At the PET-OMAD-S (machine-learned potential) level, Pt$_6$SiGe$_3$ in C2/m (-0.8% [100] uniaxial strain) shows a lowest zone-centre optic mode frequency (negative when imaginary) of 49.11 1/cm. According to r²SCAN, GaRu$_2$Sc in Fm$\bar{3}$m has a density ρ of 8.893 g/cm3, an average nearest-neighbor distance ⟨d$_{NN}$⟩ of 2.678 angstrom, a lattice constant a of 6.185 angstrom and a mean distance between the ruthenium site and the 8 closest atoms of 2.678 angstrom. At the Hartree-Fock level, Sn$_2$FeLiO$_6$ in R3 (remark: not the ground state) shows a mean atomic volume of 11.1 Å3/atom. According to evGW0@r2SCAN, AlGa$_2$P$_2$N in I$\bar{4}$m2 has a computed E$_g$^dir of 1.680 eV. According to HSE06, SnPbS$_3$ in C2/m has a computed energy band gap of 1.40 eV. In experiments on SnPbS3 (orthorhombic, Pnma), the band gap is 1.05 eV. According to HSE06+BSE, AuCsC$_2$ in P4/mmm has a lowest direct exciton binding energy of 0.745 eV and a spectral position of the lowest-energy bright exciton of 2.341 eV. At the SCAN+rVV10 level, AuAsTe4 in C2/m shows a density of states within about 0.2 eV of the Fermi energy of 0.449 states/eV per atom. According to PBEsol, SnIn$_2$I$_4$ in C2/m has a hole effective mass (harmonic mean over directions) of 0.619 mₑ.